magnesia, Na_Mg-V_Mg pair, charge 0, spin 3/2, about Cs symmetry, nucleus: Mg with 6 O at 2.00 to 2.22 Å, 4.7 Å from the atom with the most spin by HSE06 => e²qQ/h for ²⁵Mg 5.33 MHz, quadrupolar asymmetry parameter ηQ 0.12, Voronoi spin population of the atom 0.007 electrons, s-orbital spin population in the atom's PAW sphere -0.002 electrons, local p-channel spin population (PAW-sphere projection) 0.001 electrons, d-orbital spin population in the atom's PAW sphere 0.003 electrons